First-principles data

| formula | space group | method | calculated least direct gap [eV] | density [g/cm³] | energy above competing phases [meV/atom] |
|---|---|---|---|---|---|
| LiScIn2F6 | Fm-3m | HSE06+D3 | 3.95 | 4.60 | 111 |